Simulation summary

* ScFe2SbS5 in P2_1/m: HSE06+D3 energy of formation -1.02 eV per atom